- trigonal Cs3Ag2PbBr9 [P-3m1]: r2SCAN+rVV10 6p-projected electron count per Pb site in the occupied bands 1.6, 4p-projected electron count per Br site in the occupied bands 5.5, occupied Br 4p band centre relative to E_F -2.07 eV
- tetragonal ScZrRuAl [P4mm]: r²SCAN 3p-projected electron count per Al site in the occupied bands 2.4, occupied Al 3p band centre relative to E_F -2.78 eV
- tetragonal ZrZnAl2 [P4/mmm]: r²SCAN 4d-projected electron count per Zr site in the occupied bands 3.7, occupied Zr 4d band centre relative to E_F -2.32 eV, 3d-projected electron count per Zn site in the occupied bands 9.9, occupied Zn 3d band centre relative to E_F -7.65 eV, 3p-projected electron count per Al site in the occupied bands 2.4, occupied Al 3p band centre relative to E_F -3.54 eV
- hexagonal La3Au2In3 [P-62m]: r²SCAN 5s-projected electron count per In site in the occupied bands 1.2, occupied In 5s band centre relative to E_F -5.33 eV, 5p-projected electron count per In site in the occupied bands 2.0, occupied In 5p band centre relative to E_F -1.97 eV
- tetragonal Ca2PdZn3Ga4 [P-4m2]: r²SCAN 4d-projected electron count per Pd site in the occupied bands 9.4, occupied Pd 4d band centre relative to E_F -3.34 eV, 3d-projected electron count per Zn site in the occupied bands 9.9, occupied Zn 3d band centre relative to E_F -7.63 eV, 4s-projected electron count per Ga site in the occupied bands 1.4, occupied Ga 4s band centre relative to E_F -6.41 eV
- K2UO2(C2O4)(SO4)·3H2O [P-1]: r2SCAN+U 3p-projected electron count per K site in the occupied bands 6.0, DOS-weighted average of E − E_VBM over occupied K 3p states -10.77 eV, 6d-projected electron count per U site in the occupied bands 1.7, DOS-weighted average of E − E_VBM over occupied U 6d states -4.09 eV, 5f-projected electron count per U site in the occupied bands 2.6, DOS-weighted average of E − E_VBM over occupied U 5f states -2.29 eV
- AgGeSbO5 [C2/c]: r²SCAN 4d-projected electron count per Ag site in the occupied bands 9.9, DOS-weighted average of E − E_VBM over occupied Ag 4d states -1.16 eV, 4s-projected electron count per Ge site in the occupied bands 0.5, DOS-weighted average of E − E_VBM over occupied Ge 4s states -8.81 eV, 4p-projected electron count per Ge site in the occupied bands 1.0, DOS-weighted average of E − E_VBM over occupied Ge 4p states -5.61 eV
- triclinic C12H9BrN2 [P-1]: r2SCAN+rVV10 4p-projected electron count per Br site in the occupied bands 5.7, DOS-weighted average of E − E_VBM over occupied Br 4p states -0.28 eV